Calculated properties

- 4H-SiC, Co replacing Si ($\mathrm{Co_{Si}}$), 4H polytype, charge -2, spin 3/2, on the hexagonal site of Si, about C3v symmetry, nucleus: C with 4 Si at 1.87 to 1.91 Å, 4.78 Å from the atom with the most spin, mean of 3 alike: r²SCAN on HSE06 geometries N↑ − N↓ in the atom's Voronoi cell 0.005 electrons
- bare α-quartz SiO2(0001), closed by siloxane bridges, recoil ejection of O from the surface, O knocked outward at 0° to the surface normal, no atom higher, 2 O-Si bonds to the substrate, 1.44 nm² supercell at 0 K: r2SCAN (remark: not checked against measurements) ΔE for removal of neutral O to infinity (all atoms frozen) 9.03 eV
- [Sn(HO$_2$)(OH)$_3$(H$_2$O)$_2$](aq), octahedral, singlet, ligand bound by 1 O, protonated at O; ligand, in any protonation state: peroxide: B3LYP-D4/C-PCM with no outer waters bond length r(O-H) at the H bearing the most positive charge 0.973 angstrom, zero-point energy 274.8 kJ/mol, coordination number of the Sn center 6
- dissociation step *SiClCH3 → *CH3 + *SiCl on the (100) facet of CoSi terminated by both Co and Si: rev-vdW-DF2 (remark: this method missed its lab check) activation barrier relative to the adsorbed reactant 1.06 eV